{"compound": "monoclinic Ba3SrMg2Si4O14(1 1 1) surface", "space_group": "Cm, monoclinic", "method": "DFT (r2SCAN)", "E_surf [J/m²]": 1.0}
{"compound": "tetragonal ZrTaC2(1 0 0) surface", "space_group": "I4_1/amd, tetragonal", "method": "DFT (r2SCAN)", "E_surf [J/m²]": 1.6}
{"compound": "tetragonal VMo4Si3(0 0 1) surface", "space_group": "I4/mcm, tetragonal", "method": "DFT (r2SCAN)", "E_surf [J/m²]": 2.5}
{"compound": "tetragonal PbLa2Te4(1 0 0) surface", "space_group": "I-42d, tetragonal", "method": "r²SCAN+rVV10", "remark": "may be polar", "E_surf [J/m²]": 0.6}
{"compound": "Zr6CoBi2", "space_group": "P-62m", "system": "(21-30) surface, no spin", "method": "DFT (r2SCAN)", "E_surf [J/m²]": 1.4}
{"compound": "orthorhombic ZrPtGe(1 0 1) surface", "space_group": "Pnma, orthorhombic", "method": "DFT (r2SCAN)", "E_surf [J/m²]": 1.9}
{"compound": "monoclinic InBrF2(0 0 1) surface", "space_group": "C2/m, monoclinic", "method": "r²SCAN+rVV10", "E_surf [J/m²]": 0.1}
{"compound": "Li3ZnNb4O12", "space_group": "P1", "system": "(001) surface", "method": "DFT (r2SCAN)", "E_surf [J/m²]": 1.0}
{"compound": "tetragonal Ba4OF6(1 0 1) surface", "space_group": "P4_2/nmc, tetragonal", "method": "DFT (r2SCAN)", "E_surf [J/m²]": 0.5}
{"compound": "tetragonal Ni6Sn2Sb(0 0 1) surface", "space_group": "I4mm, tetragonal", "system": "spin-unpolarized", "method": "r²SCAN+rVV10", "E_surf [J/m²]": 1.0}
{"compound": "hexagonal BaGaGe(10-13) surface", "space_group": "P6_3/mmc, hexagonal", "method": "r²SCAN+rVV10", "E_surf [J/m²]": 0.8}
{"compound": "monoclinic Hf3CoGe3(1 0 -1) surface", "space_group": "C2/m, monoclinic", "system": "spin-unpolarized", "method": "DFT (r2SCAN)", "E_surf [J/m²]": 1.8}